F-loss channel forming GeH2F⁻ in DEA to gaseous GeH2F2
functional: B2GP-PLYP-D3(BJ)//ωB97X-D3(BJ)
remark: not checked against measurements
thermodynamic threshold energy at 0 K: 3.58 eV

the gas-phase dissociative electron attachment e⁻ + GeF3(NH2) → GeF3⁻ + NH2
functional: CCSD(T)//ωB97X-D3(BJ)
remark: not checked against measurements
thermodynamic threshold energy at 0 K: 0.22 eV

the gas-phase dissociative electron attachment e⁻ + RhHF2 → RhF2⁻ + H
functional: B2GP-PLYP-D3(BJ)//ωB97X-D3(BJ)
remark: not checked against measurements
thermodynamic threshold energy at 0 K: -0.66 eV

the gas-phase ion-pair formation e⁻ + MoOF4 → MoOF3⁺ + F⁻ + e⁻
functional: ωB97M-V//ωB97X-D3(BJ)
remark: not checked against measurements
thermodynamic threshold energy at 0 K: 10.16 eV